Calculated properties

| compound | symmetry | case | method | surface energy γ [J/m2] |
|---|---|---|---|---|
| rhombohedral Sb | R3̄m | (0001) face | r²SCAN+rVV10 | 0.30 |